Task: estimate the r2SCAN with HSE06's shift result for amorphous In2O3–SnO2–Al2O3 (44.5 mol% In2O3, 43.8 mol% SnO2, 11.7 mol% Al2O3) (remark: a learned potential made the glass).
Answer: refractive index at 633 nm 2.050

Q: What does r2SCAN with HSE06's shift give for amorphous H23N5Si72 (2.195 g/cm3) (remark: a learned potential made the glass; this method failed a lab check: refractive index)?
A: The refractive index at 633 nm is 3.644.

Task: estimate the DFT-r2SCAN result for amorphous Ni82Mo6B12 (at.%) (remark: a learned potential made the glass).
Answer: density 8.856 g/cm³, mean coordination 12.1, mean bond length 2.431 Å and formation energy 0.0274 eV/atom

Task: estimate the r2SCAN with HSE06's shift result for amorphous SiO2–Al2O3 (90.7 mol% SiO2, 9.3 mol% Al2O3) (remark: a learned potential made the glass).
Answer: computed Tauc gap 7.11 eV and refractive index at 633 nm 1.484